Calculated properties

- BaSr2Ca3As6 (space group R32): BEEF-vdW formation energy -1.1 eV per atom
- BaMgZn2Al2 (space group P-3m1, trigonal): GAM N(E) within ~0.2 eV of EF 0.446 states/eV per atom
- MnTl12 (space group Im-3, cubic): PBEsol N(E) within ~0.4 eV of EF 0.543 states/eV per atom, spin polarization near EF -16.51 %, VRH shear modulus G 7.78 GPa, Hill-averaged Young's modulus 21.81 GPa, second-order elastic constant C11 48.96 GPa, second-order elastic constant C12 30.75 GPa
- Ti3C2As (space group P6_3/mmc, hexagonal): PET-OMat-S (machine-learned potential) VRH shear modulus G 111.6 GPa, Hill-averaged Young's modulus 279.3 GPa, second-order elastic constant C11 315.4 GPa, second-order elastic constant C12 124.8 GPa, second-order elastic constant C13 119.8 GPa, second-order elastic constant C33 326.5 GPa
- In3GaB2Sb6 (space group P3m1, trigonal): PBEsol (remark: without LO-TO splitting) top zone-centre optical mode 561 cm⁻¹
- RbNiSe2 (space group I-4m2): r²SCAN+rVV10 formation energy -0.6 eV per atom
- Rb2CrH5 (space group P4/mmm, tetragonal): HSE06 (remark: not the ground state) largest atomic spin magnetic moment 2.409 μ_B
- Mg5Y (space group Cmmm, orthorhombic), strained +1.2% in shear between [001] and [100]: PET-OMAD-S (machine-learned potential) lowest optical-branch frequency at the BZ center (negative for an imaginary mode) 135.7 cm⁻¹
- K2TlInI4 (space group P2/m, monoclinic): r2SCAN average electron effective mass 0.43 m_0
- Rb2CdF2I2 (space group I4/mmm, tetragonal), -0.5% (001) biaxial strain: PBEsol εs 8
- BaCaBi2O4I2 (space group Amm2, orthorhombic), +2% (001) biaxial strain: HSEsol calculated VBM–CBM gap 3.7 eV
- W2RuIr (space group I4/mmm, tetragonal): SevenNet-l3i5 (machine-learned potential) second-order elastic constant C44 141.7 GPa, polycrystalline Poisson's ratio ν (Hill average) 0.363, polycrystalline longitudinal elastic wave velocity vl 4.992 km s⁻¹, shear sound speed (polycrystalline) 2.318 km s⁻¹, elastic-constant Debye temperature TD 313.6 K
- AlGaSe3 (space group Cc, monoclinic): HSE06 hole eff. mass (directional harmonic avg.) 0.540 m_0, enthalpy of mixing ΔH_mix from the I41md end members Ga2Se3 and Al2Se3 1.592 meV atom⁻¹
- strontium metaniobate (space group C2/m, monoclinic): PBEsol bulk elastic modulus 95 GPa
- ZnPbF6 (space group R-3, rhombohedral), +2% axial strain in the [1-100] direction: GW (G₀W₀@r²SCAN) calculated VBM–CBM gap 5.1 eV
- Ti2WIn (space group P4/mmm, tetragonal): MS2 (remark: doubtful: it includes the strain energy of another functional's geometry) formation energy -0.2 eV per atom